Relaxed structures from a DFT study of the ligand transfer F* + AlH(CH3)2 → H* + AlF(CH3)2, which hands H to a top In atom (originally bonded to 3 O and 3 F) on fluorinated bixbyite In2O3(111), with 3.4 F per nm²

They can include metastable forms and reference structures, such as a clean host or a free molecule. Learned potentials proposed many of the starting structures, and made any amorphous part.

A slab (AlC2F12H7In48O66), relaxed in r2SCAN+rVV10 with the first 43 atoms held:
136
Lattice="14.3236 0 0 -7.1618 12.4046 0 0 0 25" pbc="T T F"
F 4.151 0.143 6.001
F 12.12 3.526 6
F 5.206 8.733 6
F -0.077 6.39 6.285
F 1.662 9.144 6.285
F -1.592 9.274 6.285
O 3.451 6.006 6.653
O -3.689 6.41 6.653
O 0.23 12.391 6.653
O 8.844 3.03 6.839
O 5.36 3.228 6.839
O 7.274 6.145 6.839
O 10.521 0.148 6.889
O 2.026 3.216 6.889
O 8.93 9.039 6.889
In -1.907 5.341 7.19
In 3.485 8.084 7.189
In -1.586 11.382 7.19
In 3.672 1.929 7.34
In 7.034 1.99 7.258
In 10.812 2.217 7.339
In 9.079 5.097 7.258
In 5.366 5.315 7.258
In 6.993 8.256 7.339
In -0.003 8.269 7.433
In 1.715 5.209 7.535
In -3.512 8.311 7.536
In 1.789 11.287 7.535
In 0.351 2.24 7.654
In -5.401 10.977 7.654
In 5.042 11.591 7.654
O 1.878 0.639 7.798
O 12.827 1.309 7.797
O 6.772 10.455 7.797
O -0.246 4.362 8.107
O 3.502 10.012 8.106
O -3.265 10.432 8.107
O 5.278 0.785 8.201
O 11.001 4.179 8.202
O 5.2 7.438 8.201
O -1.668 7.31 8.318
O 1.661 7.307 8.317
O -0.001 10.191 8.318
O 7.308 2.252 9.326
O 5.472 4.964 9.338
O 8.733 5.243 9.344
O 10.546 1.837 9.524
O 3.49 2.35 9.531
O 7.461 8.216 9.571
O 1.947 4.877 9.702
O -3.918 8.281 9.732
O 1.963 11.644 9.701
O 0.29 2.023 9.818
O -5.566 11.14 9.831
O 5.256 11.65 9.828
In 2.063 0.878 10.141
In 12.535 1.355 10.132
In 6.876 10.19 10.148
In 5.417 1.292 10.21
In 10.487 4.039 10.197
In 5.59 7.07 10.215
In 0.004 4.137 10.301
In -3.593 10.333 10.319
In 3.562 10.337 10.3
In 7.18 4.146 10.368
In 8.749 1.2 10.458
In 3.838 4.226 10.461
In 1.791 6.919 10.468
In -2.063 7.395 10.478
In 0.264 10.488 10.464
In 8.911 6.999 10.572
O -0.299 6.247 10.775
O 1.883 9.025 10.782
O -1.613 9.533 10.781
O -1.93 3.393 10.919
O 5.171 9.05 10.909
O -3.267 12.373 10.932
O 6.868 0.041 11.12
O 10.834 5.914 11.132
O 3.78 6.433 11.126
O 5.613 3.053 11.377
O 8.889 3.303 11.369
O 7.049 6.057 11.411
O 12.633 0.947 12.267
O 1.65 1.016 12.254
O 7.156 10.504 12.301
O 9.108 0.821 12.46
O 0.277 3.926 12.474
O 3.345 4.087 12.459
O -3.916 10.206 12.522
O 3.598 10.658 12.501
O 9.141 7.482 12.661
O 1.49 6.961 12.798
O -1.879 7.603 12.821
O 0.357 10.201 12.818
In -0.334 6.014 12.96
In 2.079 9.077 12.971
In -1.779 9.676 12.953
In -0.011 0.041 13.131
In -1.685 3.015 13.081
In 5.301 9.4 13.067
In -3.688 12.35 13.103
In 3.506 6.05 13.323
In 10.687 6.156 13.305
In 0.147 12.392 13.32
In 10.828 0.168 13.445
In 1.903 2.931 13.416
In 8.944 2.891 13.448
In 5.237 3.153 13.458
In 7.278 6.247 13.514
In 8.642 9.366 13.46
O -1.957 4.982 13.749
O -1.799 11.606 13.742
O 8.943 4.965 13.844
O 3.746 8.13 13.764
O 7.033 2.077 13.875
O 5.456 5.216 13.889
O 6.818 8.264 13.88
O 3.66 1.844 13.997
O 10.891 2.233 13.994
F 0.01 1.922 14.297
F 5.482 11.522 14.304
F -5.548 11.644 14.294
F 2.154 4.762 14.618
F 1.94 11.892 14.634
F -3.544 7.173 15.241
H -5.056 9.259 15.189
H 8.201 5.913 16.091
H 7.171 7.359 16.27
Al 9.679 7.995 16.335
C 8.094 6.877 16.606
H -2.832 9.539 17.302
H 7.95 6.631 17.662
C -3.646 8.935 17.712
H -4.285 9.61 18.288
H -3.201 8.234 18.424

A slab (AlC2F12H7In48O66), relaxed in r2SCAN+rVV10 with the first 43 atoms held:
136
Lattice="14.3236 0 0 -7.1618 12.4046 0 0 0 25" pbc="T T F"
F 4.151 0.143 6.001
F 12.12 3.526 6
F 5.206 8.733 6
F -0.077 6.39 6.285
F 1.662 9.144 6.285
F -1.592 9.274 6.285
O 3.451 6.006 6.653
O -3.689 6.41 6.653
O 0.23 12.391 6.653
O 8.844 3.03 6.839
O 5.36 3.228 6.839
O 7.274 6.145 6.839
O 10.521 0.148 6.889
O 2.026 3.216 6.889
O 8.93 9.039 6.889
In -1.907 5.341 7.19
In 3.485 8.084 7.189
In -1.586 11.382 7.19
In 3.672 1.929 7.34
In 7.034 1.99 7.258
In 10.812 2.217 7.339
In 9.079 5.097 7.258
In 5.366 5.315 7.258
In 6.993 8.256 7.339
In -0.003 8.269 7.433
In 1.715 5.209 7.535
In -3.512 8.311 7.536
In 1.789 11.287 7.535
In 0.351 2.24 7.654
In -5.401 10.977 7.654
In 5.042 11.591 7.654
O 1.878 0.639 7.798
O 12.827 1.309 7.797
O 6.772 10.455 7.797
O -0.246 4.362 8.107
O 3.502 10.012 8.106
O -3.265 10.432 8.107
O 5.278 0.785 8.201
O 11.001 4.179 8.202
O 5.2 7.438 8.201
O -1.668 7.31 8.318
O 1.661 7.307 8.317
O -0.001 10.191 8.318
O 7.313 2.256 9.326
O 5.467 4.966 9.34
O 8.72 5.232 9.335
O 10.544 1.834 9.529
O 3.487 2.354 9.528
O 7.457 8.219 9.565
O 1.943 4.877 9.704
O -3.917 8.287 9.728
O 1.963 11.637 9.705
O 0.288 2.025 9.822
O -5.565 11.139 9.833
O 5.256 11.649 9.83
In 2.061 0.877 10.14
In 12.537 1.351 10.139
In 5.417 1.293 10.209
In 10.479 4.014 10.186
In 5.583 7.072 10.213
In 6.878 10.193 10.15
In 0 4.138 10.303
In -3.58 10.336 10.332
In 3.561 10.334 10.305
In 7.173 4.144 10.368
In 8.744 1.192 10.46
In 3.833 4.225 10.462
In 1.788 6.921 10.469
In 8.91 6.998 10.537
In -2.055 7.409 10.474
In 0.254 10.483 10.479
O -0.296 6.243 10.769
O 1.881 9.025 10.791
O -1.614 9.534 10.813
O -1.934 3.39 10.929
O 5.176 9.05 10.918
O -3.272 12.385 10.92
O 6.88 0.051 11.107
O 10.827 5.898 11.075
O 3.776 6.436 11.127
O 5.607 3.054 11.379
O 8.884 3.318 11.385
O 7.056 6.064 11.4
O 12.637 0.943 12.275
O 1.648 1.017 12.261
O 7.157 10.495 12.306
O 9.112 0.83 12.463
O 0.264 3.935 12.49
O 3.339 4.094 12.461
O -3.913 10.223 12.52
O 3.604 10.655 12.508
O 9.158 7.477 12.641
O 1.483 6.965 12.807
O -1.924 7.557 12.762
O 0.347 10.196 12.838
In -0.348 6.024 12.956
In 2.077 9.082 12.982
In -1.791 9.667 13.042
In -0.007 0.034 13.141
In -1.683 3.013 13.091
In 5.315 9.395 13.079
In -3.683 12.37 13.094
In 10.691 6.127 13.2
In 7.31 0.002 13.315
In 3.503 6.054 13.323
In 10.829 0.166 13.448
In 1.899 2.941 13.427
In 8.951 2.902 13.461
In 5.236 3.157 13.462
In 7.285 6.255 13.49
In 8.666 9.37 13.456
O -1.791 11.677 13.685
O -1.978 4.99 13.772
O 3.753 8.13 13.763
O 7.043 2.105 13.881
O 8.966 4.998 13.873
O 5.467 5.225 13.881
O 6.852 8.265 13.911
O 3.651 1.863 14.009
O 10.894 2.237 14
F 0.009 1.922 14.302
F 5.486 11.515 14.308
F -5.556 11.614 14.303
F 2.164 4.771 14.627
F 1.948 11.904 14.638
H -4.923 9.093 15.112
F -2.253 9.084 15.104
H -3.704 6.422 16.112
Al -3.591 9.027 16.239
H -3.358 11.529 16.587
C -3.727 7.192 16.895
C -3.707 10.703 17.215
H 9.668 7.03 17.45
H -4.734 10.936 17.508
H -2.903 6.949 17.574
H -3.1 10.712 18.124

A slab (F11HIn48O66), relaxed in r2SCAN+rVV10 with the first 43 atoms held:
126
Lattice="14.3236 0 0 -7.1618 12.4046 0 0 0 25" pbc="T T F"
F 4.151 0.143 6.001
F 12.12 3.526 6
F 5.206 8.733 6
F -0.077 6.39 6.285
F 1.662 9.144 6.285
F -1.592 9.274 6.285
O 3.451 6.006 6.653
O -3.689 6.41 6.653
O 0.23 12.391 6.653
O 8.844 3.03 6.839
O 5.36 3.228 6.839
O 7.274 6.145 6.839
O 10.521 0.148 6.889
O 2.026 3.216 6.889
O 8.93 9.039 6.889
In -1.907 5.341 7.19
In 3.485 8.084 7.189
In -1.586 11.382 7.19
In 3.672 1.929 7.34
In 7.034 1.99 7.258
In 10.812 2.217 7.339
In 9.079 5.097 7.258
In 5.366 5.315 7.258
In 6.993 8.256 7.339
In -0.003 8.269 7.433
In 1.715 5.209 7.535
In -3.512 8.311 7.536
In 1.789 11.287 7.535
In 0.351 2.24 7.654
In -5.401 10.977 7.654
In 5.042 11.591 7.654
O 1.878 0.639 7.798
O 12.827 1.309 7.797
O 6.772 10.455 7.797
O -0.246 4.362 8.107
O 3.502 10.012 8.106
O -3.265 10.432 8.107
O 5.278 0.785 8.201
O 11.001 4.179 8.202
O 5.2 7.438 8.201
O -1.668 7.31 8.318
O 1.661 7.307 8.317
O -0.001 10.191 8.318
O 7.321 2.251 9.327
O 5.452 4.945 9.331
O 8.726 5.218 9.331
O 10.568 1.844 9.542
O 3.481 2.339 9.54
O 7.444 8.215 9.53
O 1.932 4.871 9.707
O -3.912 8.295 9.712
O 1.963 11.646 9.702
O 0.298 2.018 9.839
O -5.558 11.138 9.835
O 5.25 11.649 9.83
In 6.867 10.18 10.141
In 2.057 0.866 10.158
In 5.44 1.302 10.197
In 12.55 1.338 10.18
In 10.507 4.055 10.212
In 5.562 7.06 10.207
In 0 4.137 10.313
In -3.592 10.331 10.317
In 3.562 10.332 10.304
In 7.17 4.142 10.369
In 8.77 1.208 10.462
In 3.823 4.216 10.466
In 1.78 6.919 10.47
In 8.895 6.991 10.474
In -2.063 7.402 10.473
In 0.265 10.495 10.472
O -0.303 6.249 10.788
O 1.875 9.021 10.781
O -1.621 9.546 10.803
O -1.921 3.384 10.944
O 5.155 9.026 10.909
O -3.237 12.374 10.898
O 6.886 0.056 11.133
O 10.838 5.942 11.132
O 3.757 6.415 11.126
O 5.607 3.047 11.381
O 8.895 3.331 11.377
O 7.002 6.039 11.383
O 1.699 0.933 12.33
O 12.721 0.935 12.334
O 7.128 10.458 12.253
O 9.153 0.85 12.459
O 0.269 3.932 12.514
O 3.337 4.073 12.468
O 9.032 7.527 12.468
O 3.609 10.657 12.495
O -3.907 10.289 12.576
O 1.485 6.965 12.823
O -1.875 7.642 12.832
O 0.378 10.21 12.825
In 3.604 0.011 13.033
In -0.355 6.033 12.973
In 2.105 9.081 12.965
In -1.764 9.703 12.987
In -1.676 3.049 13.111
In 5.347 9.393 13.077
In -7.122 12.343 13.246
In 7.371 0.017 13.324
In 3.5 6.045 13.323
In 10.645 6.366 13.327
In 10.866 0.176 13.438
In 1.908 2.921 13.451
In 8.987 2.967 13.457
In 5.269 3.182 13.464
In 7.282 6.294 13.464
In 8.709 9.326 13.476
O -2.022 5.057 13.74
O 3.784 8.123 13.741
O -1.736 11.644 13.754
O 7.082 2.126 13.871
O 8.968 5.068 13.865
O 5.468 5.245 13.877
O 3.703 1.858 14.017
O 10.912 2.255 13.999
O 6.897 8.3 14.008
F 0.098 1.913 14.349
F 5.431 11.467 14.339
H -5.919 11.248 14.356
F 2.189 4.749 14.645
F 1.968 11.922 14.638
F -4.144 8.143 14.653

A slab (AlC2F12H7In48O66), relaxed in r2SCAN+rVV10 with the first 43 atoms held:
136
Lattice="14.3236 0 0 -7.1618 12.4046 0 0 0 25" pbc="T T F"
F 4.151 0.143 6.001
F 12.12 3.526 6
F 5.206 8.733 6
F -0.077 6.39 6.285
F 1.662 9.144 6.285
F -1.592 9.274 6.285
O 3.451 6.006 6.653
O -3.689 6.41 6.653
O 0.23 12.391 6.653
O 8.844 3.03 6.839
O 5.36 3.228 6.839
O 7.274 6.145 6.839
O 10.521 0.148 6.889
O 2.026 3.216 6.889
O 8.93 9.039 6.889
In -1.907 5.341 7.19
In 3.485 8.084 7.189
In -1.586 11.382 7.19
In 3.672 1.929 7.34
In 7.034 1.99 7.258
In 10.812 2.217 7.339
In 9.079 5.097 7.258
In 5.366 5.315 7.258
In 6.993 8.256 7.339
In -0.003 8.269 7.433
In 1.715 5.209 7.535
In -3.512 8.311 7.536
In 1.789 11.287 7.535
In 0.351 2.24 7.654
In -5.401 10.977 7.654
In 5.042 11.591 7.654
O 1.878 0.639 7.798
O 12.827 1.309 7.797
O 6.772 10.455 7.797
O -0.246 4.362 8.107
O 3.502 10.012 8.106
O -3.265 10.432 8.107
O 5.278 0.785 8.201
O 11.001 4.179 8.202
O 5.2 7.438 8.201
O -1.668 7.31 8.318
O 1.661 7.307 8.317
O -0.001 10.191 8.318
O 7.278 2.261 9.341
O 5.413 4.938 9.349
O 8.711 5.205 9.324
O 10.529 1.843 9.52
O 7.458 8.226 9.523
O 3.478 2.353 9.567
O 1.947 4.864 9.732
O -3.907 8.289 9.699
O 1.964 11.64 9.706
O 0.287 2.01 9.832
O -5.56 11.152 9.834
O 5.255 11.64 9.817
In 12.516 1.348 10.135
In 6.881 10.19 10.138
In 2.05 0.885 10.172
In 5.407 1.31 10.22
In 10.483 4.05 10.206
In 5.591 7.067 10.191
In -0.003 4.129 10.315
In -3.577 10.331 10.295
In 3.575 10.331 10.307
In 7.135 4.143 10.382
In 8.739 1.207 10.459
In 1.78 6.918 10.457
In 8.91 6.981 10.452
In -2.054 7.397 10.465
In 0.273 10.494 10.473
In 3.806 4.2 10.575
O -0.275 6.265 10.787
O 1.898 9.006 10.796
O -1.602 9.53 10.775
O -1.941 3.389 10.914
O 5.192 9.034 10.935
O -3.28 12.377 10.924
O 6.862 0.055 11.115
O 10.849 5.936 11.115
O 3.773 6.425 11.099
O 5.543 3.071 11.443
O 8.87 3.334 11.373
O 7.025 6.055 11.362
O 12.613 0.925 12.241
O 7.188 10.511 12.267
O 1.687 1.047 12.368
O 9.111 0.841 12.45
O 0.248 3.924 12.473
O 9.054 7.497 12.454
O -3.88 10.192 12.484
O 3.619 10.672 12.485
O 3.325 4.137 12.691
O -1.843 7.614 12.813
O 0.385 10.208 12.804
O 1.543 6.93 12.901
In -0.332 6.009 12.96
In 2.114 9.105 12.98
In -1.746 9.667 12.962
In 14.304 0.017 13.132
In -1.707 3.045 13.09
In 5.391 9.463 13.095
In -3.669 12.292 13.062
In 3.668 6.189 13.223
In 7.322 0.026 13.324
In -3.647 6.348 13.317
In 10.829 0.187 13.418
In 7.361 6.346 13.442
In 8.762 9.316 13.439
In 8.973 2.971 13.455
In 1.833 2.907 13.615
In 5.295 3.268 13.575
O -2.01 5.048 13.739
O -1.771 11.597 13.691
O 7.08 2.139 13.843
O 5.543 5.373 13.8
O 3.821 8.207 13.763
O 8.999 5.071 13.861
O 10.885 2.253 13.986
O 6.948 8.359 13.997
O 3.779 1.686 14.109
F -0.224 1.79 14.31
F -5.533 11.42 14.292
F 5.492 11.469 14.29
F -4.1 8.159 14.619
F 1.956 11.89 14.611
H 1.628 3.823 15.077
F 4.811 3.309 15.735
Al 4.115 1.688 15.946
H 6.501 0.662 16.029
H 1.579 1.229 16.369
C 5.549 0.497 16.546
H -1.863 11.842 16.456
C 2.423 1.636 16.937
H 2.107 2.625 17.281
H 5.747 0.684 17.609
H 2.53 1.003 17.823

A slab (F11HIn48O66), relaxed in r2SCAN+rVV10 with the first 43 atoms held:
126
Lattice="14.3236 0 0 -7.1618 12.4046 0 0 0 25" pbc="T T F"
F 4.151 0.143 6.001
F 12.12 3.526 6
F 5.206 8.733 6
F -0.077 6.39 6.285
F 1.662 9.144 6.285
F -1.592 9.274 6.285
O 3.451 6.006 6.653
O -3.689 6.41 6.653
O 0.23 12.391 6.653
O 8.844 3.03 6.839
O 5.36 3.228 6.839
O 7.274 6.145 6.839
O 10.521 0.148 6.889
O 2.026 3.216 6.889
O 8.93 9.039 6.889
In -1.907 5.341 7.19
In 3.485 8.084 7.189
In -1.586 11.382 7.19
In 3.672 1.929 7.34
In 7.034 1.99 7.258
In 10.812 2.217 7.339
In 9.079 5.097 7.258
In 5.366 5.315 7.258
In 6.993 8.256 7.339
In -0.003 8.269 7.433
In 1.715 5.209 7.535
In -3.512 8.311 7.536
In 1.789 11.287 7.535
In 0.351 2.24 7.654
In -5.401 10.977 7.654
In 5.042 11.591 7.654
O 1.878 0.639 7.798
O 12.827 1.309 7.797
O 6.772 10.455 7.797
O -0.246 4.362 8.107
O 3.502 10.012 8.106
O -3.265 10.432 8.107
O 5.278 0.785 8.201
O 11.001 4.179 8.202
O 5.2 7.438 8.201
O -1.668 7.31 8.318
O 1.661 7.307 8.317
O -0.001 10.191 8.318
O 7.291 2.253 9.337
O 5.423 4.945 9.341
O 8.716 5.213 9.328
O 10.535 1.844 9.524
O 7.459 8.219 9.53
O 3.473 2.349 9.562
O 1.945 4.87 9.723
O -3.906 8.291 9.706
O 1.964 11.64 9.71
O 0.288 2.01 9.831
O -5.56 11.145 9.834
O 5.255 11.639 9.818
In 12.522 1.347 10.139
In 6.882 10.189 10.14
In 2.05 0.877 10.184
In 5.404 1.298 10.213
In 10.494 4.047 10.21
In 5.6 7.071 10.188
In 0.005 4.122 10.325
In -3.577 10.334 10.306
In 3.575 10.33 10.307
In 7.147 4.144 10.364
In 8.745 1.205 10.461
In 3.804 4.209 10.543
In 1.778 6.918 10.458
In 8.914 6.983 10.464
In -2.053 7.398 10.469
In 0.272 10.492 10.474
O -0.277 6.259 10.787
O 1.897 9.007 10.792
O -1.601 9.531 10.785
O -1.934 3.385 10.926
O 5.193 9.037 10.932
O -3.271 12.371 10.926
O 6.86 0.054 11.127
O 10.851 5.934 11.12
O 3.781 6.445 11.084
O 5.557 3.076 11.392
O 8.873 3.333 11.376
O 7.005 6.04 11.385
O 12.609 0.91 12.244
O 7.189 10.488 12.275
O 1.661 1.007 12.353
O 9.112 0.842 12.456
O 0.265 3.916 12.492
O 9.052 7.484 12.466
O -3.869 10.209 12.506
O 3.615 10.66 12.492
O 3.293 4.19 12.632
O -1.842 7.613 12.818
O 0.387 10.205 12.805
O 1.541 6.936 12.894
In -0.33 6.002 12.957
In 2.116 9.092 12.973
In -1.751 9.672 12.976
In 14.304 0 13.139
In -1.687 3.032 13.103
In 5.395 9.45 13.092
In -3.635 12.331 13.094
In 3.685 6.18 13.205
In 7.329 0.012 13.324
In -3.644 6.342 13.321
In 10.835 0.18 13.417
In 8.766 9.31 13.444
In 8.98 2.961 13.456
In 5.277 3.183 13.484
In 7.346 6.309 13.46
In 1.895 2.881 13.608
O -2.008 5.041 13.743
O 3.831 8.186 13.761
O -1.752 11.591 13.764
O 3.786 1.801 13.92
O 7.082 2.127 13.877
O 8.999 5.058 13.874
O 5.532 5.269 13.882
O 10.892 2.246 13.991
O 6.943 8.325 13.999
F -0.233 1.773 14.319
F -5.544 11.402 14.311
F 5.49 11.447 14.295
F -4.1 8.15 14.629
F 1.961 11.888 14.621
H 1.672 3.706 15.132
